Calculated properties

Calculations on O at a vacancy trap site in Al (Fm-3m, no. 225) (O coordinated by 3 Al) with RPBE on rescaled r²SCAN geometries (remark: not checked against measurements) yield an interstitial O–vacancy binding energy without zero-point correction (positive = attractive) of 0.12 eV and a trapping energy of interstitial oxygen at the vacancy (positive if trapping is favourable, including r2SCAN zero-point energy) of 0.12 eV.
Calculations on O trapped at a vacancy in Ru (P63/mmc) (O next to 3 Ru) with r2SCAN (remark: not checked against measurements) yield an interstitial O–vacancy binding energy without zero-point correction (positive = attractive) of 2.55 eV and an interstitial O–vacancy binding energy including zero-point energy (positive = attractive) of 2.59 eV.
With RPBE on rescaled r²SCAN geometries, we obtain for O bound to the Pd vacancy in Pd2Si (P-62m, no. 189) (energetically preferred Pd site, 2 Si in the coordination shell of O) (remark: not checked against measurements; the whole cell distorts, so it may depend much on the cell's size) an interstitial O–vacancy binding energy without zero-point correction (positive = attractive) of 1.08 eV and a trapping energy of interstitial oxygen at the vacancy (positive if trapping is favourable, including r2SCAN zero-point energy) of 1.07 eV.
Calculations on O bound to the Ru vacancy in Ru2Al3 (I4/mmm, no. 139) (O coordinated by 5 Al) with RPBE on rescaled r²SCAN geometries (remark: not checked against measurements) yield an interstitial O–vacancy binding energy without zero-point correction (positive = attractive) of 2.45 eV and a trapping energy of interstitial oxygen at the vacancy (positive if trapping is favourable, including r2SCAN zero-point energy) of 2.48 eV.
With PBEsol on rescaled r²SCAN geometries, we obtain for O bound to the C vacancy in WC (P-6m2, no. 187) (oxygen with 6 W and 8 C in its coordination shell) (remark: not checked against measurements) an interstitial O–vacancy binding energy without zero-point correction (positive = attractive) of 6.62 eV and a trapping energy of interstitial oxygen at the vacancy (positive if trapping is favourable, including r2SCAN zero-point energy) of 6.68 eV.
Calculations on O bound to the Ta vacancy in TaN (P-6m2, no. 187) (oxygen with 2 Ta and 4 N in its coordination shell) with r2SCAN (remark: not checked against measurements) yield an interstitial O–vacancy binding energy without zero-point correction (positive = attractive) of 1.08 eV and an interstitial O–vacancy binding energy including zero-point energy (positive = attractive) of 1.11 eV.
Calculations on O bound to the Ti vacancy in TiSi2 (Fddd, no. 70) (O coordinated by 2 Si) with r2SCAN (remark: not checked against measurements) yield an interstitial O–vacancy binding energy without zero-point correction (positive = attractive) of 1.61 eV and an interstitial O–vacancy binding energy including zero-point energy (positive = attractive) of 1.62 eV.
Calculations on O trapped at a vacancy of Ti in TiSi (Pnma) (O next to 1 Si and 2 Ti) with RPBE on rescaled r²SCAN geometries (remark: not checked against measurements) yield an interstitial O–vacancy binding energy without zero-point correction (positive = attractive) of 0.97 eV and a trapping energy of interstitial oxygen at the vacancy (positive if trapping is favourable, including r2SCAN zero-point energy) of 0.99 eV.